Computed values

Formula & Case & Method & Longest distance from Ti to its first shell of neighbours [Å] & Mean transverse strain [%] \\
\hline
gamma-trititanium pentaoxide & -2.4% [100] uniaxial strain & DFT-r2SCAN & 2.147 & 0.793 \\